Simulation summary

Crystal; Symmetry; Method; Remark; Mixing enthalpy with respect to I4/mmm MgPd₄Ag₄ and I4/mmm MgNi₄Ag₄ [meV/atom]
MgNiPd3Ag4; Imm2; r2SCAN; doubtful: the cells may be in different spin or electronic states, so their differences needn't come from the stated change; 17.2